Simulation summary

[r2SCAN] rhombohedral LiNbO3 [R3c], LiNbO3 structure, sheared on the (0001) plane in the [-1100] direction, all other stresses zero: length of the most stretched Li–O bond at 17.5% shear strain = 2.339 angstrom, length of the most stretched Li–O bond at 18.9% shear strain = 2.458 angstrom, length of the most stretched Li–O bond at 21% shear strain = 2.647 angstrom, length of the most stretched Li–O bond at 24.5% shear strain = 2.875 angstrom